First-principles data

Task: estimate the HSE06 hybrid DFT result for In on Si's site next to a vacancy of Si in diamond cubic Si (space group Fd-3m) (charge -2, spin 1/2, about C2h symmetry, nucleus: Si with 4 Si at 2.35 to 2.37 Å, 2.35 Å from the atom with the most spin, mean of 4 alike).
Answer: net spin on the atom (in its Voronoi cell) 0.017 electrons, net p spin on the atom (in its PAW sphere) 0.005 electrons and net d spin on the atom (in its PAW sphere) 0.001 electrons